First-principles data

Q: What does r2SCAN+rVV10 with HSE06 band edges give for P6₃mc AlN(112̄0)/P2/c Lu₂WO₆(100)?
A: The E_v(AlN) - E_v(Lu₂WO₆) is 1.79 eV and the E_c(AlN) - E_c(Lu₂WO₆) is 2.69 eV.

Task: estimate the r2SCAN+rVV10 result for Sb(0001)/matlockite-structured BiOCl(001) (remark: this method failed a lab check: a work of adhesion's change between two substrates).
Answer: ideal work of separation (W_sep) 0.270 J m-2